* yttrium bismuth oxide (Y2BiO5) (space group P21/c), (321) facet, outermost layer 3 O (out of Y2O10), subsurface YBi, Y2O7 (out of Y2O10) and YBi: DFT-r2SCAN tensile surface stress averaged over directions 1.6 N/m
* Hf2Ag intermetallic (space group I4/mmm), (001) facet, outermost layer half a plane of Ag, subsurface Hf: DFT-r2SCAN tensile surface stress averaged over directions 2.0 N/m
* AgAlSTe (space group Cc), (010) facet, outermost layer Ag, subsurface Te: r2SCAN+rVV10 tensile surface stress averaged over directions 0.7 N/m
* ScPd2In4 (space group P4/mmm), (101) surface, ending in half a plane of Sc over In: DFT-r2SCAN tensile surface stress averaged over directions 1.0 N/m
* CrB-type GeSr, (001) facet, outermost layer half a plane of GeSr, subsurface GeSr: DFT-r2SCAN tensile surface stress averaged over directions 0.9 N/m
* B2 RhTi, (111) facet, outermost layer half a plane of Rh, subsurface Ti: DFT-r2SCAN tensile surface stress averaged over directions 1.8 N/m
* terbium iridium bromide (Tb6IrBr10) (space group P-1), (11-3) facet, outermost layer 4 Br (out of Tb4IrBr10), subsurface Tb, Tb4IrBr6 (out of Tb4IrBr10) and Tb: r2SCAN+rVV10 tensile surface stress averaged over directions 0.0 N/m
* K3BAs2 (space group C2/c), (11-1) surface, ending in K over As: r2SCAN+rVV10 tensile surface stress averaged over directions 0.2 N/m
* Fe7Co intermetallic (space group R-3m), (10-11) facet, outermost layer half a plane of Fe, subsurface Fe, Fe, Fe and Co: DFT-r2SCAN tensile surface stress averaged over directions 2.8 N/m
* Hf2S (space group P63/mmc), (0001) surface, ending in half a plane of S over Hf: DFT-r2SCAN tensile surface stress averaged over directions 1.3 N/m
* thoreaulite (O6SnTa2), (001) facet, outermost layer O, subsurface O and O: DFT-r2SCAN tensile surface stress averaged over directions 0.0 N/m
* ψ-Au3In2, (0001) facet, outermost layer In, subsurface Au: DFT-r2SCAN tensile surface stress averaged over directions 1.4 N/m